First-principles data

Q: What does HSE06 ΔSCF on r²SCAN+rVV10 geometries give for a C atom (in C9H17HfN2; bonded to 3 H and N; one of 4 alike) of the adsorbed product of the step O-H* + HfCp(NMe2)3 → O-Hf(C5H5)(NMe2)2* + HNMe2 on hydroxylated α-cristobalite SiO2(101) (single silanols, 4.9 OH/nm²) (coverage 0.61 per nm²) (remark: its lab check passed, but had no case like this; the product may have lower forms)?
A: The carbon 1s ionisation energy referred to the adsorbate-free surface's vacuum level after calibration against a single measured line is 291.14 eV.

Q: What does RPBE ΔSCF on r²SCAN+rVV10 geometries give for a C atom (bonded to 3 H and Si; C-Si 1.89 Å; one of 2 alike) of intact adsorbed SiMe3(NHSiMe3) on Ru(0001), with a quarter layer of O in hcp hollows (2×2) (coverage 0.99 per nm²) (remark: its lab check passed, but had no case like this)?
A: The C 1s core-level binding energy (CLBE, Fermi-level reference, aligned to one measured peak) is 283.56 eV.

Q: What does RPBE ΔSCF on r²SCAN+rVV10 geometries give for a C atom (in C6H6N; bonded to H and 2 C, and to W of the surface; C-C 1.46 to 1.47 Å, C-surface W 2.18 Å; one of 3 alike) of the adsorbed product of the step aniline → NHPh* + H* (aniline dissociates at a bond to H) on bare W(110) (coverage 0.88 per nm²) (remark: its lab check passed, but had no case like this; the product may have lower forms)?
A: The C 1s core-level binding energy (CLBE, Fermi-level reference, aligned to one measured peak) is 283.96 eV.

Q: What does PBEsol ΔSCF on r²SCAN+rVV10 geometries give for a C atom (bonded to 3 H and Si; one of 3 alike) of gaseous (dimethylamino)trimethylsilane (SiMe3(NMe2)) (isolated molecule)?
A: The vacuum-referenced C 1s core-level binding energy calibrated against one experimental peak is 289.76 eV and the carbon 1s core-electron binding energy shift (ΔCEBE) from C bonded to 4 H in gaseous CH4 is -1.08 eV.

Q: What does HSE06 ΔSCF on r²SCAN+rVV10 geometries give for a C atom (bonded to 3 H and Al; one of 3 alike) of intact adsorbed AlMe3 on amorphous Si3N4 with 4.3 NH2 and 4.3 NH per nm² (coverage 0.86 per nm²) (remark: its lab check passed, but had no case like this; one small patch, and a learned potential made the glass; the surface is metastable, as it has a lower form)?
A: The carbon 1s ionisation energy referred to the adsorbate-free surface's vacuum level after calibration against a single measured line is 287.02 eV.

Task: estimate the RPBE ΔSCF on r²SCAN+rVV10 geometries result for a C atom (bonded to 3 H and C; C-C 1.53 Å) of gaseous 2,2,6,6-tetramethyl-3,5-heptanedione (enol) (Hthd) (isolated molecule).
Answer: vacuum-referenced C 1s core-level binding energy calibrated against one experimental peak 290.10 eV and carbon 1s core-electron binding energy shift (ΔCEBE) from C bonded to 4 H in gaseous CH4 -0.74 eV

Task: estimate the r²SCAN ΔSCF on r²SCAN+rVV10 geometries result for a C atom (bonded to O and 2 C) of intact adsorbed acetylacetone (enol) on bare monoclinic HfO2(-111) (coverage 0.76 per nm²) (remark: its lab check passed, but had no case like this; at best metastable, as a reacted form is lower).
Answer: carbon 1s ionisation energy referred to the adsorbate-free surface's vacuum level after calibration against a single measured line 291.84 eV

Q: What does r²SCAN ΔSCF on r²SCAN+rVV10 geometries give for a C atom (in C4H10NSi; bonded to 2 H, N and C; one of 2 alike) of reacted SiH3(NEt2) (split into C4H10NSi (on Ir) and 3 × H (on Ir)) on bare Ir(111) (coverage 0.98 per nm²) (remark: its lab check passed, but had no case like this; other products may be lower; the hole is probably overscreened in this small cell; a charge-transfer final state, so the main line may lie higher)?
A: The C 1s core-level binding energy (CLBE, Fermi-level reference, aligned to one measured peak) is 285.63 eV.

Task: estimate the PBEsol ΔSCF on r²SCAN+rVV10 geometries result for a C atom (bonded to 3 H and N; C-N 1.47 Å) of intact adsorbed (3-dimethylaminopropyl)dimethylindium on clean a-InGaZnO4 slab (coverage 0.86 per nm²) (remark: its lab check passed, but had no case like this; one small patch, and a learned potential made the glass; partly dissociated, with a bond stretched by over 18%; at best metastable, as a reacted form is lower).
Answer: carbon 1s ionisation energy referred to the adsorbate-free surface's vacuum level after calibration against a single measured line 292.76 eV

Q: What does r²SCAN ΔSCF on r²SCAN+rVV10 geometries give for a C atom (bonded to 3 H and N; one of 2 alike) of gaseous 1-dimethylamino-2-methyl-2-propanol (Hdmamp) (isolated molecule)?
A: The vacuum-referenced C 1s core-level binding energy calibrated against one experimental peak is 291.37 eV, the carbon 1s core-electron binding energy shift (ΔCEBE) from C bonded to 4 H in gaseous CH4 is 0.53 eV, the initial-state component of the C 1s binding energy shift with respect to C coordinated by 4 H atoms in gaseous CH4 is 1.17 eV and the C 1s core-level shift minus its initial-state part, relative to C bonded to 4 H in gas-phase CH4 is -0.64 eV.

Task: estimate the r²SCAN ΔSCF on r²SCAN+rVV10 geometries result for a C atom (bonded to O and Co, and to 2 Ru and Al of the surface; one of 2 alike) of intact adsorbed CoCp(CO)2 on clean RuAl(110) (coverage 1.00 per nm²) (remark: its lab check passed, but had no case like this).
Answer: C 1s core-level binding energy (CLBE, Fermi-level reference, aligned to one measured peak) 285.35 eV

Task: estimate the HSE06 ΔSCF on r²SCAN+rVV10 geometries result for a C atom (bonded to 3 H and N; one of 6 alike) of gaseous tris(dimethylamino)arsine (As(NMe2)3) (isolated molecule) (remark: its lab check passed, but lacked some of these elements).
Answer: vacuum-referenced C 1s core-level binding energy calibrated against one experimental peak 290.91 eV and carbon 1s core-electron binding energy shift (ΔCEBE) from C bonded to 4 H in gaseous CH4 0.07 eV